Calculated properties

tetragonal Li2BeSnTe4 (space group I-4) (species: H2O O2) was studied in r2SCAN+rVV10, where its negative of the reaction energy for H2O uptake equals 2.63 eV per molecule, its first-step H2O uptake by mass equals 2.8 %, its negative of the reaction energy for O2 uptake equals 10.25 eV per molecule and its first-step O2 uptake by mass equals 2.5 %.